Calculations on La-doped tetragonal HfO₂ (P42/nmc) with 12.5% cation-site substitution and 3.12% of O sites vacant for charge compensation, the dopants filling adjacent cation planes one by one normal to the polar-phase a axis (fully relaxed Hf₂₈La₄O₆₂ supercell) with r2SCAN+rVV10 (remark: not checked against measurements; the tetragonal cell is distorted, and is tetragonal only on average) yield a Hill-averaged bulk modulus of 159 GPa and a modulus of rigidity (Hill average) of 49 GPa. Calculations on polar orthorhombic (Pca21) Hf0.75Zr0.25O2 with Mg on 6.25% of the cation sites and compensating vacancies on 3.12% of the O sites (stress-free, one quasi-random Hf23Zr7Mg2O62 cell) with HSE06 (remark: not checked against measurements) yield a Hill-averaged bulk modulus of 207 GPa and a modulus of rigidity (Hill average) of 102 GPa. Calculations on HfO₂:(Sc,H) in the polar Pca2₁ phase, 6.25% cation-site Sc and 3.12% anion-site H (cell and ions relaxed to zero stress, single Hf₃₀Sc₂O₆₂H₂ SQS cell) with HSE06 (remark: not checked against measurements) yield a Hill-averaged bulk modulus of 215 GPa and a modulus of rigidity (Hill average) of 114 GPa. With LDA, we obtain for Hf₀.₅Zr₀.₅O₂:(Al,H) in the polar Pca2₁ phase, 3.12% cation-site Al and 1.56% anion-site H (cell and ions relaxed to zero stress, single Zr₁₆Hf₁₅AlO₆₃H SQS cell) (remark: not checked against measurements) a Hill-averaged bulk modulus of 225 GPa and a modulus of rigidity (Hill average) of 112 GPa. With r²SCAN, we obtain for polar orthorhombic (Pca21) Hf0.5Zr0.5O2 with Y on 6.25% of the cation sites and Cl on 3.12% of the anion sites (stress-free, one quasi-random Hf15Zr15Y2O62Cl2 cell) (remark: not checked against measurements) a Hill-averaged bulk modulus of 192 GPa and a modulus of rigidity (Hill average) of 103 GPa. Calculations on HfO₂ with the monoclinic P21/c structure and dual cation substitution by Si (3.12%) and Ce (3.12%) (cell and ions relaxed to zero stress, single Hf₃₀SiCeO₆₄ SQS cell) with r2SCAN+rVV10 (remark: not checked against measurements) yield a Hill-averaged bulk modulus of 207 GPa and a modulus of rigidity (Hill average) of 91 GPa. Calculations on polar orthorhombic (Pca21) ZrO2 with N on 1.56% of the anion sites and Cl on 1.56% of the anion sites (stress-free, Zr32O62NCl cell) with LDA (remark: not checked against measurements) yield a Hill-averaged bulk modulus of 219 GPa and a modulus of rigidity (Hill average) of 107 GPa. With PBEsol, we obtain for ZrO₂:(Al,H) in the polar Pca2₁ phase, 6.25% cation-site Al and 3.12% anion-site H (cell and ions relaxed to zero stress, single Zr₃₀Al₂O₆₂H₂ SQS cell) (remark: not checked against measurements) a Hill-averaged bulk modulus of 195 GPa and a modulus of rigidity (Hill average) of 94 GPa.